δ1-MoN, (112̄0) slab, 8.6-Å-thick slab; PBE+rVV10L (remark: doubtful: it includes the strain energy of another functional's geometry); surface energy 2.29 J/m2
ZnCuSrGe₂ in I4̄m2, (1 0 0) slab, 6.3-Å-thick slab; PET-OMat-S (machine-learned potential); surface energy 0.82 J/m2
PtS in P4₂/mmc, (1 0 1) slab, 9.0-Å-thick slab; WC (remark: doubtful: it includes the strain energy of another functional's geometry); surface energy 0.94 J/m2
GaAlN2 in Pmn21, (100) surface, 9.4 Å film; PBE+D3(BJ) (remark: doubtful: it includes the strain energy of another functional's geometry); surface energy 2.38 J/m2
CoNi in R-3m, (10-10) surface, 4.9 Å film; PET-OMat-S (machine-learned potential); surface energy 2.41 J/m2
Heusler Pd₂LiGe in Fm3̄m, (1 1 0) slab, 6.4-Å-thick slab; PET-MAD-S 1.6 (machine-learned potential); surface energy 0.90 J/m2
NiCoSi₄ in R3̄m, (112̄0) slab, 3.8-Å-thick slab; LDA (remark: doubtful: it includes the strain energy of another functional's geometry); surface energy 1.84 J/m2
Y2CoAgSb2 in R3m, (11-20) surface, 4.6 Å film; PBEsol; surface energy 1.14 J/m2
IrTiSi₂ in P2₁/m, (0 1 0) slab, 6.0-Å-thick slab; PBEsol; surface energy 1.64 J/m2
Bi₂O₂Se in I4/mmm, (1 0 0) slab, 7.7-Å-thick slab; PW91 (remark: doubtful: it includes the strain energy of another functional's geometry); surface energy 0.42 J/m2
BiCuSCl₂ in Cmcm, (1 0 0) slab, 8.0-Å-thick slab; PBE; surface energy 0.19 J/m2
NiCoAs₂ in P3̄m1, (112̄0) slab, 7.2-Å-thick slab; MACE-MPA-0 (machine-learned potential); surface energy 1.06 J/m2
β-Si₃N₄ in P6₃/m, (0001) slab, 5.8-Å-thick slab; r2SCAN; surface energy 2.91 J/m2; vs measured: Si3N4 (phase not stated): mean surface energy = 1.8 J/m² (clean powder surface)
NiPt in R-3m, (10-10) surface, 5.4 Å film; MEAM (force field); surface energy 1.87 J/m2
W₂NbTaO₈ in Cmmm, (0 1 0) slab, 10.4-Å-thick slab; LDA; surface energy 1.65 J/m2
GeSnPCl in R3m, (11-20) surface, 5.9 Å film; PBE (remark: doubtful: it includes the strain energy of another functional's geometry); surface energy 0.32 J/m2
Al in Fm-3m, (110) surface, 8.5 Å film; PBEsol; surface energy 1.22 J/m2; vs measured: Al (Fm-3m): mean surface energy = 0.98 J/m² (solid-vapor surface)
C54-TiSi₂, (1 0 0) slab, 7.2-Å-thick slab; PET-OMAD-S (machine-learned potential); surface energy 2.28 J/m2
ZrN in P6₃/mmc, (101̄0) slab, 8.3-Å-thick slab; PET-OMat-S (machine-learned potential); surface energy 1.51 J/m2
NiPd in R3̄m, (112̄0) slab, 9.3-Å-thick slab; PBE (remark: doubtful: it includes the strain energy of another functional's geometry); surface energy 1.89 J/m2
Co2NiSi6 in I4/mmm, (100) surface, 3.8 Å film; PBE; surface energy 1.51 J/m2
SnCu₃ in P6₃/mmc, (0001) slab, 8.6-Å-thick slab; WC (remark: doubtful: it includes the strain energy of another functional's geometry); surface energy 1.36 J/m2
ordered Mg₀.₅Zn₀.₅O in R3m, (112̄0) slab, 9.7-Å-thick slab; SevenNet-l3i5 (machine-learned potential); surface energy 1.09 J/m2
Al₄CoRh₂Ru in P4mm, (1 1 0) slab, 6.2-Å-thick slab; PET-OMat-S (machine-learned potential); surface energy 1.97 J/m2
RuB2-type OsB₂, (1 0 0) slab, 7.2-Å-thick slab; MS2 (remark: doubtful: it includes the strain energy of another functional's geometry); surface energy 2.97 J/m2
α-quartz GeO₂, (0001) slab, 9.6-Å-thick slab; r2SCAN (remark: doubtful: it includes the strain energy of another functional's geometry); surface energy 0.62 J/m2
GaSr₂SbO₆ in I4/m, (1 0 0) slab, 5.5-Å-thick slab; PBEsol; surface energy 1.01 J/m2
LiAlO2 in P41212, (001) surface, 7.8 Å film; RPBE (remark: doubtful: it includes the strain energy of another functional's geometry); surface energy 1.66 J/m2
MgO in P4₂/mnm, (1 0 0) slab, 13.9-Å-thick slab; MACE-MPA-0 (machine-learned potential); surface energy 0.96 J/m2; vs measured: MgO (Fm-3m): surface energy = 1.2 J/m² ((100) face, fracture energy, fracture experiments)
TaSiC₂ in R3m, (112̄0) slab, 6.4-Å-thick slab; LDA (remark: doubtful: it includes the strain energy of another functional's geometry); surface energy 2.28 J/m2
YGa2 in P6/mmm, (11-20) surface, 10.6 Å film; optB88-vdW (remark: doubtful: it includes the strain energy of another functional's geometry); surface energy 1.29 J/m2
SnPtZr in F4̄3m, (1 1 0) slab, 11.3-Å-thick slab; r2SCAN; surface energy 1.92 J/m2